Calculated properties

PBEsol predicts that a neutral silicon antisite on the hafnium site (Si_Hf) in FeB-type HfSi (32-atom cell) has a mean outward NN displacement Δr around the defect of -0.039 angstrom and a greatest distance moved by any host atom of 0.145 angstrom.
r2SCAN gives a neutral scandium vacancy (V_Sc) (site 2 of 3) in monoclinic AlSc5N6 (P2/m) (24-atom cell) a mean outward NN displacement Δr around the defect of 0.095 angstrom and a greatest distance moved by any host atom of 0.111 angstrom.
PBEsol predicts that a neutral sulfur vacancy (V_S) (next to 3 Cd and 1 Zn) in rhombohedral ZnCdS2 (R3m) (28-atom cell) has a mean outward NN displacement Δr around the defect of -0.300 angstrom and a greatest distance moved by any host atom of 0.579 angstrom.
PBE gives a neutral silicon antisite on the nickel site (Si_Ni) in gamma-Ni2SiO4 (28-atom cell) a mean outward NN displacement Δr around the defect of -0.228 angstrom and a greatest distance moved by any host atom of 0.323 angstrom.